When the Sb–Au complex (Sb_Si–Au_Si) in silicon-I (charge 0, spin 1, about C3v symmetry, nucleus: Si with 4 Si at 2.36 Å, 7.69 Å from the atom with the most spin, mean of 6 alike) is calculated with DFT-HSE06 (remark: the ground state is unsure; the isotropic part lacks core polarization), the weakest principal silicon-29 hyperfine coupling is -2.71 MHz, the ²⁹Si hyperfine parameter A_2 (principal values ordered by magnitude) is -2.84 MHz and the silicon-29 hyperfine interaction along the principal axis of strongest coupling is -5.68 MHz.
We ran DFT-HSE06 on Ca on Si's site in 4H-SiC [P63mc] (4H polytype, charge 0, spin 1, on the quasi-cubic site of Si, about Cs symmetry, nucleus: Si with 4 C at 1.85 to 1.88 Å, 1.85 Å from the atom with the most spin, mean of 2 alike) (remark: the isotropic part lacks core polarization) and found that its weakest principal silicon-29 hyperfine coupling is 13.5 MHz, its ²⁹Si hyperfine parameter A_2 (principal values ordered by magnitude) is 14.0 MHz and its silicon-29 hyperfine interaction along the principal axis of strongest coupling is 14.1 MHz.